When an O atom (bonded to 3 Ga; 3.79 Å from the defect) at interstitial H (charge -1; as a hydroxyl; nearest metals Zn at 2.4 Å, Ga at 2.4 Å, Zn at 2.5 Å, Zn at 2.7 Å and Zn at 2.7 Å) in amorphous gallium zinc oxide with an atomic Ga:Zn ratio of 1:5 is calculated with DFT-r2SCAN (remark: not checked against measurements; a learned potential made the glass; metals trap two of the electrons, and in HSE06 such forms are almost never as stable as charge +1; includes a lasting rearrangement of the glass; without the cell's charged background, about 0.2 eV higher per unit of positive charge; with the core hole its sign may differ), the initial-state O 1s binding energy relative to the average for oxygen in the defect-free film is 0.76 eV and the ΔEB(O 1s, initial state) with respect to the same site in the defect-free cell is -0.10 eV. We ran ωB97M-V/SMD//B3LYP-D4 with 12 explicit outer waters on the aqueous equilibrium [VO2(OH)2]⁻ + C6H8O7 ⇌ [VO(C6H5O7)(OH)(H2O)]⁻ + H2O (ligand, in any protonation state: citrate) (remark: not checked against measurements, and ωB97M-V/SMD's mean absolute error on binding constants is 2.5 log units) and found that its log K at 25 °C is 1.4 and its standard reaction Gibbs energy at 25 °C is -8.2 kJ/mol. We ran DFT-HSE06 on magnesium substituting for aluminum in θ-alumina (C2/m, #12) (charge 0, spin 1/2, on the Al site with 6 O at a mean 1.93 Å, about C1 symmetry, nucleus: O with 2 Al at 1.83 to 1.96 Å and 1 Mg at 2.12 Å, with the most spin) (remark: HSE06, which gave the structure, may spread the hole too far) and found that its p-projected spin magnetization within the atom's PAW sphere is 0.641 electrons. When bond scission in Al(CH3)2Cl* to give Al(CH3)Cl* and CH3* on the RhAl(110) slab terminated by Al and Rh and precovered with rhodium at 15.8 atoms/nm² (1.01 nm² surface supercell) is calculated with r²SCAN+rVV10//rev-vdW-DF2 (remark: the same calculation in rev-vdW-DF2 missed its lab check on clean surfaces' barriers; no saddle, as the path falls straight to the products; the top lies below the separated reactants or products), the apparent activation energy along the proposed path, relative to the reactant in the gas phase is -2.87 eV. When SiF3CH3 on (010)-oriented NiSi with a mixed Ni/Si terminating layer (crystal axes chosen so that b < a < c) is calculated with detailed balance with unit sticking on optB88-vdW//rev-vdW-DF2 (remark: the same calculation in rev-vdW-DF2 missed its lab check on binding energies), the log10 k_des (s⁻¹) at 200 °C is 12.1, the log10 k_des (s⁻¹) at 300 °C is 12.6 and the log10 k_des (s⁻¹) at 400 °C is 12.9. We ran r²SCAN with a full core hole on an O atom (neighbours In at 2.09 Å (which has 5 O), In at 2.09 Å (6 O), In at 2.11 Å (6 O)) in amorphous indium zinc oxide with an atomic In:Zn ratio of 5:1 (pristine, quenched model 6, 1 eV broadening, energies calibrated against the measured ZnO peak) (remark: such values missed their lab check; a learned potential made the glass) and found that its O K-edge onset energy (σ = 0.25 Mb) is 531.48 eV, its centroid energy of the O K-edge absorption spectrum between 528 and 548 eV is 538.44 eV, its energy of the 1st of 3 peaks in the oxygen K-edge X-ray absorption spectrum is 533.2 eV, its O K-edge NEXAFS peak energy (2nd peak out of 3) is 537.2 eV and its position of the 3rd of 3 oxygen K-edge X-ray absorption peaks is 546.6 eV. We ran DFT-HSE06 on near-interface N vacancy in Si3N4/GaN(1-100) (a-Si3N4 side, 3.5 Å from interface 2, site with 3 Si nearest neighbors) (remark: one site in one model) and found that its net spin polarization N↑ − N↓ in charge state +1 is 0.00 Bohr magnetons and its nearest Si–Si spacing across the vacancy for q = +1 is 2.38 Å. We ran HSE06 on r²SCAN geometries on an O atom (bonded to 3 Ga; 3.71 Å from the defect) at interstitial H (charge -1; as a hydroxyl; nearest metals Ga at 2.4 Å, Ga at 2.4 Å, Ga at 2.6 Å, Ga at 2.6 Å and Ga at 2.6 Å) in Ga2O3 in the amorphous phase (remark: such values missed their lab check; a learned potential made the glass; metals trap two of the electrons; includes a lasting rearrangement of the glass) and found that its nuclear quadrupole coupling constant C_Q of ¹⁷O is 5.61 MHz. We ran r²SCAN+rVV10 on the reaction N-H* + Si(OMe)4 → N-Si(OMe)3* + MeOH (first ligand exchange) on β-Si3N4(0001) with 6.0 NH2 and 6.0 NH per nm² (1.50 nm² cell) and found that its E_HOMO − E_vac of the slab before the reaction step is -4.24 eV, its lowest unoccupied eigenvalue of the slab prior to the step (E_vac = 0) is -0.54 eV and its transition-state shift in the cell's outward dipole with respect to the surface before the reaction step is -0.13 e Å. We ran RPBE on r²SCAN geometries on calcium substituting for tantalum in tantalum hemicarbide (P-3m1, #164) (chemical potentials bounded by the elemental phases or spontaneous vacancy formation, competing compounds not considered) (remark: not checked against measurements) and found that its defect formation energy of dissolved Ca, Ta-rich chemical potentials, bulk Ca reference is 3.56 eV and its defect formation energy of dissolved Ca, C-rich chemical potentials, bulk Ca reference is 2.57 eV. When sulfur substituting for carbon adjacent to nitrogen substituting for carbon in 4H-silicon carbide (4H polytype, charge 0, spin 1/2, on the hexagonal site of C and the quasi-cubic site of C, about Cs symmetry, nucleus: S with 4 Si at 2.15 to 2.46 Å, part of the defect, 2.33 Å from the atom with the most spin) is calculated with DD-PBE0 on HSE06 geometries (remark: probably depends on the cell's size; the isotropic part lacks core polarization), the ³³S Fermi contact hyperfine coupling is 33.7 MHz and the ³³S anisotropic hf interaction constant b (A_parallel = a_iso + 2b) is 1.63 MHz. We ran DFT-r2SCAN on silicon substituting for yttrium adjacent to nitrogen substituting for oxygen in cubic yttrium oxide (charge +2, C1 symmetry, atom: the defect's Si, with 3 O and 1 N as neighbours) and found that its largest principal self-force constant with all other atoms frozen is 38.1 eV/Å², its intermediate principal value of the onsite force-constant tensor Φii (all other atoms clamped) is 36.7 eV/Å² and its self-force constant along the softest principal axis with the rest of the lattice frozen is 32.9 eV/Å². When an In vacancy with added 2 H near the interface of amorphous HfO2 on amorphous In2O3 (3.0 Å into the amorphous In2O3 from interface 1) is calculated with HISS (remark: one site in one model; includes a wider rearrangement of the stack; the same calculation in HSE06 missed its lab check), the +5/+3 trap level above the valence band edge of amorphous In2O3 is 1.38 eV, the +5/+1 trap level above the valence band edge of amorphous In2O3 is 1.31 eV and the +3/+1 trap level above the valence band edge of amorphous In2O3 is 1.23 eV. When an O atom (in a molecule with no bond to the surface; bonded to H and C; donating an H bond to O) of intact adsorbed tBuCOOH on α-cristobalite SiO2(101) with 2.4 OSiMe3 and 2.4 OH per nm² (coverage 0.61 per nm²) is calculated with PBEsol ΔSCF on r²SCAN+rVV10 geometries (remark: its lab check passed, but had no case like this; one of several forms of this termination; at best metastable, as a reacted form is lower), the O 1s binding energy (referenced to the vacuum level of the adsorbate-free surface, calibrated to one measured line) is 538.41 eV and the binding energy offset of the oxygen 1s photoemission peak from the substrate's own peak is 1.19 eV. When ZrO2 + 12.5 at.% Y (cation basis), orthorhombic Pbca, antipolar, with 3.12% of O sites empty to balance the dopant charge (in-plane cell vectors of the polar phase's (111) plane scaled by +2% biaxial strain, own orientation of lowest energy, one special quasi-random Zr28Y4O62 cell) is calculated with r²SCAN+rVV10, the ECN(Y) is 6.7, the average first-shell bond length of Y is 2.301 Å, the ECN(Zr) is 6.5, the average first-shell bond length of Zr is 2.151 Å, the ECN(O) is 3.4 and the average first-shell bond length of O is 2.163 Å. We ran r²SCAN on r²SCAN+rVV10 geometries on the reaction Si-C + H2S → Si-SH + H-C of one molecule with one Si-C bond in hydrogenated a-SiC containing 42 atom % H (Si40C44H60 supercell) (at one typical 1.88 Å bond of the attacked SiC4 unit, leaving-group C attached to 2 H and 2 Si, its other bonds at 107°, 108° and 111° to this one) (remark: not checked against measurements; the glass is a bond-switching model) and found that its E(pre-reaction complex) − E(empty glass) − E(free molecule) is 0.11 eV.